W₂B₃ (Cmcm, No. 63)
functional: r²SCAN+SOC
density of states within about 0.4 eV of the Fermi level: 0.373 states/eV per atom

ZnGa2Se2S2 (P-42m), 2 + 2 superlattice
functional: r²SCAN
volume: 22.3 Å³ per atom

Cu₂CdGeSe₂S₂ (Fmm2, No. 42), periodic 1/1 multilayer
functional: HSE06
formation energy: -0.49 eV per atom

BaCaHg₂Ge₂ (P-3m1, No. 164), periodic 1/1 multilayer
functional: PET-MAD-S 1.6 (machine-learned potential)
volume: 26.8 Å³ per atom

Mg2SnSiN4 (Pm), 2 + 2 superlattice
functional: PET-OMAD-S+D3(BJ) (machine-learned potential)
volume: 12.1 Å³ per atom

stannic selenide (SnSe₂) (I-42d, No. 122)
functional: MVS
onset of strong absorption (10 per μm): 2.877 eV
reflectance at 589 nm: 20.48 %
refractive index at 589 nm: 2.653
extinction coefficient at 589 nm: 0.000
refractive index at 193 nm: 1.934
extinction coefficient at 193 nm: 1.622
observed: SnSe2 (P-3m1): refractive index 2.88 (at 589 nm, least principal value)

CsCl-type RuSi (Pm-3m)
functional: PBEsol+DMFT
largest lasting moment of a d shell in the paramagnet: 0.000 μB
largest instantaneous moment of a d shell: 1.400 μB
mass enhancement of the quasiparticles: 1.056

InGaSe2, sheet, two layers, turned 180°, Se over a hollow
functional: LDA
binding energy of the two layers: 0.158 J/m²

CoInSn (P4/nbm, No. 125), periodic 2/2 multilayer
functional: PBEsol
elastic Debye temperature: 304.6 K

NiTi martensite
functional: RPA@r²SCAN
remark: doubtful: it includes the strain energy of another functional's geometry
formation energy: -0.35 eV per atom
observed: NiTi (B2, Pm-3m): formation enthalpy -68 kJ/mol

MgZnO₂ (P3m1, No. 156), periodic 1/1 multilayer
functional: M06-SX
theoretical band gap: 3.79 eV
observed: Mg0.5Zn0.5O (alloy): band gap 4.5 eV (film)

Sc₄CoZnAlGa (R3m, No. 160), periodic 1/1 multilayer
functional: r²SCAN
remark: doubtful: it includes the strain energy of another functional's geometry
formation energy: -0.50 eV per atom